{"formula": "Mg4Nb2O9", "sg": "P63/m, hexagonal", "xc": "r2SCAN+D3(BJ)", "computed band gap [eV]": 4.50}